Simulation summary

With r²SCAN, we obtain for the extrinsic stacking fault (ESF) on (111) in cubic SiC (F$\bar{4}$3m) (remark: not checked against measurements) a fault energy per unit area of -1.0 mJ/m² and an unrelaxed fault energy of 1.2 mJ/m².